Computed values

LaRhGe2(001) slab (Cmcm), film thickness 6.5 Å by HISS (remark: doubtful: it includes the strain energy of another functional's geometry) → γ_surf 1.22 J m-2
Ir4Al(100) slab (I4/m), film thickness 9.0 Å by SevenNet-l3i5 (machine-learned potential) → γ_surf 2.70 J m-2
Hf2CoGe2(100) slab (P4/mbm), film thickness 6.2 Å by HSEsol (remark: doubtful: it includes the strain energy of another functional's geometry) → γ_surf 2.06 J m-2
FeGa2Al6(10-10) slab (P-62m), film thickness 18.2 Å by WC (remark: doubtful: it includes the strain energy of another functional's geometry) → γ_surf 0.97 J m-2
Ag4Al(101) slab (I4/m), film thickness 10.2 Å by r2SCAN+D4 → γ_surf 1.36 J m-2
Ag (Fm-3m), (311) surface, 7.3 Å film by DFT (r2SCAN) → γ_surf 1.05 J m-2 [measured: Ag (Fm-3m): mean surface energy = 1.1 J/m²]
Hf3Zr2Ti2N7 (C2/m), (001) surface, 13.9 Å film by DFT (PBEsol) → γ_surf 2.43 J m-2
CuSiAsS (R3m), (11-20) surface, 9.4 Å film by DFT (r2SCAN) → γ_surf 0.64 J m-2